{"formula": "amorphous InGaO_x (In/Ga = 1/2)", "case": "Ga atom (bonded to 4 O; 3.16 Å from the defect) at interstitial H (charge -1; as H on metal; nearest metals In at 1.9 Å, In at 2.0 Å, Ga at 3.2 Å, Ga at 3.2 Å and In at 3.5 Å)", "xc": "HSE06 on r²SCAN geometries", "remark": "such values missed their lab check; a learned potential made the glass; usually not the lowest form at this charge; includes a lasting rearrangement of the glass; the sign means little, as η is near 1", "gallium-71 quadrupolar coupling C_Q [MHz]": -14.2}
{"formula": "amorphous GaZnO_x (Ga/Zn = 2/1)", "case": "Ga atom (bonded to 4 O at 1.79 to 1.92 Å) (the lower in coupling of 2 such), defect-free, quenched sample 7", "xc": "LAK on r²SCAN geometries", "remark": "such values missed their lab check; a learned potential made the glass", "gallium-71 quadrupolar coupling C_Q [MHz]": -20.5}
{"formula": "amorphous GaZnO_x (Ga/Zn = 5/1)", "case": "Ga atom (bonded to 4 O; to 5 O without the defect; 3.73 Å from the defect) at an O vacancy with one H 3.9 Å away (charge +1; as H on metal; the missing O was bonded to 3 Ga; the metals nearest to the vacant site are Ga at 1.8 Å, Ga at 2.1 Å, Ga at 2.4 Å, Ga at 2.9 Å and Ga at 3.2 Å)", "xc": "LAK on r²SCAN geometries", "remark": "such values missed their lab check; a learned potential made the glass", "gallium-71 quadrupolar coupling C_Q [MHz]": 15.7}
{"formula": "a-InGaZnO (In:Ga:Zn = 1:4:1)", "case": "Ga atom (bonded to 6 O; 3.79 Å from the defect) at an O vacancy (charge +2; the missing O was bonded to 3 In and 1 Ga; nearest metals In at 2.4 Å, In at 2.5 Å, In at 2.5 Å, Ga at 2.5 Å and Ga at 3.2 Å)", "xc": "HSE06 on r²SCAN geometries", "remark": "such values missed their lab check; a learned potential made the glass; includes a lasting rearrangement of the glass", "gallium-71 quadrupolar coupling C_Q [MHz]": -6.7}
{"formula": "amorphous Ga-Zn oxide (Ga:Zn = 1:5)", "case": "Ga atom (with a share of the trapped electrons; neighbours O at 1.91, 1.93 and 2.00 Å; nearest metal Zn at 2.60 Å; 1.48 Å from the defect) at an O vacancy (charge 0; the missing O was bonded to 1 Ga and 2 Zn; nearest metals Ga at 1.5 Å, Zn at 1.5 Å, Zn at 2.2 Å, Zn at 3.2 Å and Zn at 3.6 Å)", "xc": "r2SCAN", "remark": "such values missed their lab check; a learned potential made the glass", "gallium-71 quadrupolar coupling C_Q [MHz]": -20.9, "EFG asymmetry parameter η": 0.56}
{"formula": "amorphous GaZnO_x (Ga/Zn = 1/1)", "case": "Ga atom (bonded to 4 O; 3.34 Å from the defect) at an O vacancy holding one H (charge -1; as H on metal; the missing O was bonded to 2 Ga and 1 Zn; nearest metals Zn at 1.7 Å, Ga at 1.7 Å, Ga at 2.1 Å, Zn at 3.4 Å and Ga at 3.5 Å)", "xc": "r2SCAN", "remark": "such values missed their lab check; a learned potential made the glass; metals trap two of the electrons", "gallium-71 quadrupolar coupling C_Q [MHz]": 11.9, "EFG asymmetry parameter η": 0.85}
{"formula": "a-InGaZnO (In:Ga:Zn = 2:3:1)", "case": "Ga atom (bonded to 4 O at 1.81 to 1.91 Å), defect-free, quenched sample 4", "xc": "LAK on r²SCAN geometries", "remark": "such values missed their lab check; a learned potential made the glass; the sign means little, as η is near 1", "gallium-71 quadrupolar coupling C_Q [MHz]": 15.5}
{"formula": "amorphous GaZnO_x (Ga/Zn = 1/2)", "case": "Ga atom (bonded to 4 O; 3.64 Å from the defect) at interstitial H (charge +1; as a hydroxyl; nearest metals Zn at 2.5 Å, Ga at 2.5 Å, Zn at 2.6 Å, Zn at 2.9 Å and Zn at 3.1 Å)", "xc": "HSE06 on r²SCAN geometries", "remark": "such values missed their lab check; a learned potential made the glass", "gallium-71 quadrupolar coupling C_Q [MHz]": -9.8}
{"formula": "a-InGaZnO (In:Ga:Zn = 5:1:3)", "case": "Ga atom (bonded to 4 O at 1.82 to 1.88 Å), defect-free, quenched sample 5", "xc": "r²SCAN with semicore states", "remark": "such values missed their lab check; a learned potential made the glass", "gallium-71 quadrupolar coupling C_Q [MHz]": -10.1}
{"formula": "a-InGaZnO (In:Ga:Zn = 1:3:6)", "case": "Ga atom (bonded to 4 O; to 5 O without the defect; 2.17 Å from the defect) at an O vacancy (charge +2; the missing O was bonded to 1 In, 1 Ga and 2 Zn; nearest metals Ga at 2.2 Å, Zn at 2.2 Å, Zn at 2.3 Å, In at 2.5 Å and Zn at 2.9 Å)", "xc": "HSE06 on r²SCAN geometries", "remark": "such values missed their lab check; a learned potential made the glass", "gallium-71 quadrupolar coupling C_Q [MHz]": 21.8}
{"formula": "amorphous Ga₂O₃", "case": "Ga atom (bonded to 4 O; to 5 O without the defect; 2.76 Å from the defect) at interstitial H (charge +1; as a hydroxyl; nearest metals Ga at 2.5 Å, Ga at 2.5 Å, Ga at 2.6 Å, Ga at 2.8 Å and Ga at 2.8 Å)", "xc": "r2SCAN", "remark": "such values missed their lab check; a learned potential made the glass", "gallium-71 quadrupolar coupling C_Q [MHz]": 19.0, "EFG asymmetry parameter η": 0.86}
{"formula": "amorphous InGaO_x (In/Ga = 1/5)", "case": "Ga atom (with a share of the trapped electrons; neighbours O at 1.89, 1.91 and 1.94 Å; nearest metal Ga at 2.47 Å; 2.8 Å from the defect) at interstitial H (charge -1; as a hydroxyl; nearest metals Ga at 2.6 Å, In at 2.7 Å, Ga at 2.8 Å, Ga at 3.1 Å and Ga at 3.2 Å)", "xc": "HSE06 on r²SCAN geometries", "remark": "such values missed their lab check; a learned potential made the glass; metals trap two of the electrons, and in HSE06 such forms are almost never as stable as charge +1; includes a lasting rearrangement of the glass", "gallium-71 quadrupolar coupling C_Q [MHz]": 18.7, "EFG asymmetry parameter η": 0.79}
{"formula": "amorphous InGaO_x (In/Ga = 1/1)", "case": "Ga atom (bonded to 5 O; 2.36 Å from the defect) at an O vacancy holding two H (charge +2; as one H on metal and a hydroxyl; the missing O was bonded to 3 Ga; nearest metals Ga at 1.9 Å, Ga at 2.0 Å, Ga at 2.4 Å, In at 3.3 Å and Ga at 3.3 Å)", "xc": "HSE06 on r²SCAN geometries", "remark": "such values missed their lab check; a learned potential made the glass", "gallium-71 quadrupolar coupling C_Q [MHz]": 19.4}
{"formula": "amorphous In-Ga-Zn oxide (In:Ga:Zn = 1:1:4)", "case": "Ga atom (bonded to 4 O at 1.81 to 1.87 Å), defect-free, quenched sample 5", "xc": "r²SCAN with semicore states", "remark": "such values missed their lab check; a learned potential made the glass", "gallium-71 quadrupolar coupling C_Q [MHz]": 19.0}
{"formula": "amorphous InGaO_x (In/Ga = 2/1)", "case": "Ga atom (bonded to 4 O; 3.70 Å from the defect) at interstitial H (charge -1; as H on metal; nearest metals In at 1.9 Å, In at 2.3 Å, Ga at 3.0 Å, Ga at 3.1 Å and In at 3.2 Å)", "xc": "LAK on r²SCAN geometries", "remark": "such values missed their lab check; a learned potential made the glass; usually not the lowest form at this charge; the sign means little, as η is near 1", "gallium-71 quadrupolar coupling C_Q [MHz]": -13.9}
{"formula": "amorphous In-Ga-Zn oxide (In:Ga:Zn = 1:2:1)", "case": "Ga atom (bonded to 4 O at 1.83 to 1.86 Å), defect-free, quenched sample 8", "xc": "r²SCAN with semicore states", "remark": "such values missed their lab check; a learned potential made the glass", "gallium-71 quadrupolar coupling C_Q [MHz]": 10.9}
{"formula": "amorphous InGaO_x (In/Ga = 3/1)", "case": "Ga atom (bonded to 4 O at 1.81 to 1.86 Å) (the 3rd highest in coupling of 3 such), defect-free, quenched sample 7", "xc": "r²SCAN with semicore states", "remark": "such values missed their lab check; a learned potential made the glass", "gallium-71 quadrupolar coupling C_Q [MHz]": -12.9}
{"formula": "a-InGaZnO (In:Ga:Zn = 2:1:1)", "case": "Ga atom (with a share of the trapped electrons; neighbours O at 1.96, 2.00, 2.03 and 2.22 Å; nearest metal Ga at 2.48 Å; 1.63 Å from the defect) at an O vacancy holding one H (charge -1; as H on metal; the missing O was bonded to 1 In, 2 Ga and 1 Zn; nearest metals Ga at 1.6 Å, Ga at 1.6 Å, Zn at 2.1 Å, In at 2.1 Å and In at 3.7 Å)", "xc": "r2SCAN", "remark": "such values missed their lab check; a learned potential made the glass; it may ionize in a larger cell; metals trap two of the electrons, and in HSE06 such forms are almost never as stable as charge +1", "gallium-71 quadrupolar coupling C_Q [MHz]": 18.2, "EFG asymmetry parameter η": 0.56}
{"formula": "a-InGaZnO₄ model prepared by cooling at 3 K/ps", "case": "Ga atom (bonded to 4 O at 1.80 to 1.92 Å), defect-free, quenched sample 6", "xc": "LAK on r²SCAN geometries", "remark": "such values missed their lab check; a learned potential made the glass", "gallium-71 quadrupolar coupling C_Q [MHz]": -23.0}
{"formula": "amorphous In-Ga-Zn oxide (In:Ga:Zn = 3:2:1)", "case": "Ga atom (bonded to 4 O; 3.69 Å from the defect) at interstitial H (charge -1; as a hydroxyl; nearest metals In at 2.6 Å, Zn at 2.6 Å, In at 2.7 Å, Ga at 2.8 Å and Ga at 3.0 Å)", "xc": "HSE06 on r²SCAN geometries", "remark": "such values missed their lab check; a learned potential made the glass; it may ionize in a larger cell; metals trap two of the electrons, and in HSE06 such forms are almost never as stable as charge +1", "gallium-71 quadrupolar coupling C_Q [MHz]": 16.4}
{"formula": "a-InGaZnO (In:Ga:Zn = 1:1:2)", "case": "Ga atom (bonded to 4 O at 1.83 to 1.91 Å) (the higher in coupling of 2 such), defect-free, quenched sample 8", "xc": "r²SCAN with semicore states", "remark": "such values missed their lab check; a learned potential made the glass", "gallium-71 quadrupolar coupling C_Q [MHz]": -8.3}
{"formula": "amorphous In-Ga-Zn oxide (In:Ga:Zn = 1:3:2)", "case": "Ga atom (bonded to 5 O; to 4 O without the defect; 3.80 Å from the defect) at an O vacancy with one H 3.6 Å away (charge -1; as H on metal; the missing O was bonded to 1 Ga and 3 Zn; the metals nearest to the vacant site are Zn at 1.2 Å, Ga at 1.6 Å, Zn at 2.4 Å, Ga at 3.0 Å and Ga at 3.5 Å)", "xc": "HSE06 on r²SCAN geometries", "remark": "such values missed their lab check; a learned potential made the glass; metals trap two of the electrons, and in HSE06 such forms are almost never as stable as charge +1", "gallium-71 quadrupolar coupling C_Q [MHz]": -23.6}